r2SCAN+rVV10 run on pristine Cu(111), C atom (in C8H13Pt; bonded to H, 2 C and Pt; one of 4 alike) of the adsorbed product of the step Pt(MeCp)Me3 → Pt(MeCp)Me2* + Me*, surface coverage 1.14 nm⁻² (remark: the product may have lower forms) finished: bond length d(C-H) = 1.08 Å, shortest C–C bond = 1.42 Å, maximum C–C bond length = 1.43 Å, bond length d(C-Pt) = 2.38 Å, vertical distance above the highest heavy atom of the adsorbate-free surface = 4.7 Å
r2SCAN+rVV10 run on hydroxyl-covered monoclinic ZrO2(-111) with a bridging OH density of 4.5 × 10¹⁴ cm⁻², C atom (in C7H10NZr; bonded to H, 2 C and Zr; one of 5 alike) of the adsorbed product of the step O-Zr(C5H5)(NMe2)2* → O-Zr(C5H5)(NMeCH2)* + HNMe2 (earlier: ZrCp(NMe2)3 binds at O-H and loses NMe2 as HNMe2), surface coverage 0.75 nm⁻² (remark: the product may have lower forms) finished: bond length d(C-H) = 1.08 Å, shortest C–C bond = 1.41 Å, maximum C–C bond length = 1.42 Å, bond length d(C-Zr) = 2.54 Å, vertical distance above the highest heavy atom of the adsorbate-free surface = 3.2 Å
r2SCAN+rVV10 run on α-cristobalite SiO2(101) with 4.9 Q³ silanols/nm², C atom (in C9H17N2O3Ti; bonded to H, 2 C and Ti) of the adsorbed product of the step O-Ti(C5H5)(NMe2)2* + O3 → O-Ti(NMe2)2(C5H5O3)* (earlier: TiCp(NMe2)3 binds at O-H and loses NMe2 as HNMe2), surface coverage 0.61 nm⁻² (remark: the product may have lower forms) finished: bond length d(C-H) = 1.10 Å, shortest C–C bond = 1.47 Å, maximum C–C bond length = 1.53 Å, bond length d(C-Ti) = 2.16 Å, vertical distance above the highest heavy atom of the adsorbate-free surface = 2.6 Å
r2SCAN+rVV10 run on amorphous InGaZnO4 surface with OH at an areal density of 6.9 nm⁻², C atom (bonded to 3 H and In; C-In 2.18 Å) of intact adsorbed (3-dimethylaminopropyl)dimethylindium, surface coverage 0.86 nm⁻² (remark: one small patch, and a learned potential made the glass; the surface is metastable, as it has a lower form; partly dissociated, with a bond stretched by over 18%; a bond of the surface opens) finished: bond length d(C-H) = 1.09 Å, vertical distance above the highest heavy atom of the adsorbate-free surface = 3.6 Å